## monoclinic Cs2NaBiBr6 (P2_1/c)
r2SCAN+rVV10 results
ΔE(VB1–VB2): 0.00 eV

## monoclinic Mn4Pd5Au (C2/m)
r2SCAN results
density of states at the Fermi energy: 0.18 per eV per atom

## Ba2Mg3Ga2 (C2/m)
r2SCAN results
CIELAB lightness L*: 78
CIELAB a*: -3
CIE 1976 b* coordinate: 1
CIE 1976 a,b chroma: 3

## tetragonal HgTl2Pb2 (I4/mmm)
r2SCAN results
reflectance at 450 nm: 74 %
reflectance at 550 nm: 76 %
reflectance at 633 nm: 76 %
reflectance at 650 nm: 76 %

## monoclinic C4H6CdO2S4 (C2/c)
r2SCAN+rVV10 results
avg. Bader vol. (Cd): 17.6 Å3
avg. Bader vol. (H): 6.0 Å3
avg. Bader vol. (C): 8.6 Å3
avg. Bader vol. (O): 12.7 Å3
avg. Bader vol. (S): 26.6 Å3

## monoclinic K2Cd2Te2Se (C2/m)
r2SCAN+rVV10 results
principal component of the electric field gradient at the potassium site: 2.37 ×10²¹ V/m²
EFG asymmetry (K): 0.09
modulus of the potassium nuclear quadrupole coupling e²Qq/h: 3.45 MHz
max. NQR freq. (K): 1.73 MHz
principal component of the electric field gradient at the cadmium site: 3.14 ×10²¹ V/m²
EFG asymmetry (Cd): 0.99

## monoclinic Ca2CmTaO6 (Pc)
r2SCAN results
shortest Ta–O distance: 1.97 Å
shortest Ca–O distance: 2.26 Å
dNN(Cm–O): 2.30 Å

## monoclinic SrFeAl11 (C2/m)
r2SCAN results
remark: metallic, and in good metals electrons carry most of the heat
bulk-to-shear modulus ratio: 1.72
longitudinal speed of sound: 6.46 km/s
speed of sound (transverse waves): 3.69 km/s
average sound speed v_avg: 4.10 km/s
θ_Debye: 474 K
κ_min: 1.2 W/(m·K)

## triclinic Sr(ClO4)2·4H2O (P-1)
r2SCAN+rVV10 shifted to the HSE06 gap results
n∞: 1.54
electronic dielectric constant: 2.38
589 nm refractive index: 1.55
birefringence Δn at long wavelengths: 0.015
double refraction for 589 nm light: 0.015
Abbe number Vd: 81

## orthorhombic Cs2VAs2 (Ibam)
r2SCAN+rVV10 results
electron effective mass: 0.21 m0

## monoclinic Rb2Cu(SO4)2·6H2O (P2_1/c)
r2SCAN+U results
convex hull distance ΔE_hull: 0.0 meV/atom
mass density: 2.61 g/cc
measured: density = 2.57 g/cm³

## triclinic C11H16O5 (P-1)
r2SCAN+rVV10 results
ΔE(VB1–VB2): 0.06 eV

## rhombohedral Ba6Pd2AgAu (R3)
r2SCAN results
V/N: 43 Å³ per atom

## tetragonal CsGdSe4 (P4/nbm)
r2SCAN+rVV10 results
magnetization M: 0.0 μ_B/atom

## monoclinic SrNi2F8 (C2)
r2SCAN+U results
C44: 46.4 GPa
C55: 40.0 GPa
C66: 18.2 GPa
C15: 7.3 GPa
C25: -0.2 GPa
C35: -4.2 GPa

## orthorhombic NaNp2S3 (Immm)
r2SCAN results
Np atomic magnetic moment μ(Np): 3.77 μB

## rhombohedral Au4InGa2 (R-3m)
r2SCAN results
ρλ along the worst axis: 12.2 ×10⁻¹⁶ Ω m²

## Ca4Pt3Au (Pmm2)
r2SCAN results
ρλ along the worst axis: 44.4 ×10⁻¹⁶ Ω m²

## orthorhombic Ca2La2Y3 (Cmmm)
r2SCAN results
shortest La–Y distance: 3.38 Å
nearest-neighbour Y–Y distance: 3.43 Å
nearest-neighbour Ca–Ca distance: 3.51 Å

## orthorhombic ScMo5 (Cmmm)
r2SCAN results
shear elastic modulus: 95.2 GPa
modulus of elasticity: 248 GPa
Poisson's coefficient ν: 0.30
mass density: 8.96 g/cc
B: 211 GPa
universal anisotropic index: 0.36

## monoclinic La5Pt5Au2 (C2/m)
r2SCAN results
reflectance trough wavelength: 530 nm
R_min at the reflectivity dip: 41 %

## orthorhombic Ca11MgSb9 (Iba2)
r2SCAN+rVV10 results
calculated bandgap energy: 0.0 eV

## Li3VO4·8H2O (Pc)
HSE06 results
calculated bandgap energy: 5.7 eV

## Rb3YNp2Te6 (C2/m)
r2SCAN+rVV10 results
convex hull distance ΔE_hull: 2 meV/atom
cohesive energy: 4.15 eV atom⁻¹
mass density: 5.75 g/cc
ΔEf with SOC: -1.465 eV atom⁻¹